TaCuZn2 (P4/mmm) by MACE-MPA-0 (machine-learned potential) -> elastic constant C44 107.8 GPa, Poisson's ratio (Hill average) 0.316, longitudinal speed of sound in a polycrystal 4.512 km/s, transverse speed of sound in a polycrystal 2.342 km/s, elastic Debye temperature 320.7 K
SrPd2P4 (I4/mmm), (100) surface, 6.9 Å film by HSE (remark: doubtful: it includes the strain energy of another functional's geometry) -> surface energy 0.51 J/m2
Mg3O8Sn5 (Pm), Sn_Mg (q = 0) defect (site 2 of 3), 32-site supercell by r2SCAN+D3(BJ) -> mean outward shift of the defect site's first shell of neighbours -0.031 Å, largest shift of a host atom 0.705 Å
As2InP4Se12Tl (P1) by GGA-PBEsol -> volume 25.4 Å³/atom
CaIrMg2 (Cmcm) by v2-sregTM -> calculated band gap 0.00 eV
K2AuI3Br2 (P-1) by HSE -> volume 40.9 Å³/atom
MgAg2Cu (I4/mmm), (100) surface, 8.0 Å film by TM -> work function 4.10 eV
SScSe (P2_1), (100) surface, 14.7 Å slab by GGA-PBEsol (remark: doubtful: differences from other cells or methods may come from unequal k-meshes, smearings or other settings) -> surface energy 0.65 J/m2
CN7Nb3Ti5 (Cm), Zr_Ti defect (site 3 of 4), substitution level 1/10 by r²SCAN -> density of states within about 0.4 eV of the Fermi level 0.382 states/eV per atom
Al2BP2As (P3m1), (11-20) surface, 3.7 Å film by TM -> ionization energy 5.65 eV
GeMg3Pt12 (P4/mmm), Cu_Mg defect (site 1 of 2), substitution level 1/6 by r²SCAN -> lattice constant a 3.925 Å, lattice constant c 15.65 Å, mean distance from the doped site to its 12 nearest neighbours 2.745 Å, change in volume per atom -0.550 %
AgNbZr2, (110) film, thickness ~7 Å, Au replacing the outermost Ag atoms by GGA-PBEsol -> work function 4.21 eV
Al5P2Sb3 (I-4m2), O substituting for P, 1 in 10 by AM05 -> net spin moment of the cell 0.942 μB, largest spin moment on one atom 0.344 μB
AlB2-type B2Ti, Ga_Ti defect, substitution level 1/8 by r²SCAN -> density of states within about 0.4 eV of the Fermi level 0.137 states/eV per atom
I5La2 (P2_1/m), (110) surface, 7.7 Å slab by r²SCAN -> surface energy 0.17 J/m2
STeW, sheet by HSE -> lattice constant a 3.339 Å, lattice constant b 5.742 Å, height between the outermost atoms 3.685 Å
Ge3La2Mg6 (P-62m), (10-10) surface, 14.2 Å slab by GGA-PBEsol -> work function 3.81 eV
UNi2P2 (I4/mmm), Pd substituting for Ni, 1 in 10 by WC -> density of states within about 0.4 eV of the Fermi level 1.316 states/eV per atom, spin polarisation near the Fermi level 40.08 %, net spin moment of the cell 7.842 μB, largest spin moment on one atom 1.386 μB
AlMg5Pt6 (Immm), Pt_Mg (q = 0) defect (site 2 of 3), 24-atom simulation cell, with respect to the elemental phases by HSE (remark: doubtful: it includes the strain energy of another functional's geometry) -> formation energy 1.37 eV
brownmillerite Al2Ca2O5, Na_Ca defect, substitution level 1/8 by DD-r2SCANH -> calculated gap between filled and empty levels 0.000 eV
As3Be2Ge2P (C2) by SevenNet-0 (machine-learned potential) -> formation energy -0.24 eV/atom
MnMoO6Te, V_Mn (q = 0) defect in a sheet, 36-site supercell by HSE (remark: doubtful) -> ionization energy 7.62 eV
Co8Hf (I4/mmm) by PBEsol+DMFT -> largest lasting moment of a d shell in the paramagnet 0.635 μB, largest instantaneous moment of a d shell 1.552 μB
BiIn (Pmmn), (010) surface, 16.9 Å slab by HISS+SOC -> density of states within about 0.2 eV of the Fermi level 0.403 states/eV per atom
BaMgZnGa2 (I-4m2) by r2SCAN+D3(BJ) (remark: doubtful: it includes the strain energy of another functional's geometry) -> formation energy -0.38 eV/atom
FeTi4 (I4/m) by vdW-DF-cx -> calculated band gap 0.00 eV
Sr2PbO4-type Cd2O4Sn, Cr_Sn defect, substitution level 1/4 by HSE -> calculated widest gap near the Fermi level 2.053 eV, calculated gap between filled and empty levels 2.053 eV, net spin moment of the cell 2 μB, largest spin moment on one atom 1.835 μB
La2Se3 (P2_1/m) by GGA-PBEsol -> volume 29.3 Å³/atom
Al3GaMg2O8 (R3m) by RS-DDH -> onset of strong absorption (10 per μm) 7.688 eV, reflectance at 589 nm 5.858 %, refractive index at 589 nm 1.639, extinction coefficient at 589 nm 0.000, refractive index at 193 nm 1.802, extinction coefficient at 193 nm 0.000
Ca3Ge6NiPd2Pt3 (F222) by GGA-PBEsol -> mean distance from Ni to its 4 nearest neighbours 2.359 Å
A15 Cr3Ge, Si_Ge defect, substitution level 1/8 by SCAN+rVV10 -> density of states within about 0.4 eV of the Fermi level 0.714 states/eV per atom
LaSbP2 (Cm), Ca substituting for La, 1 in 9 by HSE -> calculated gap between filled and empty levels 0.000 eV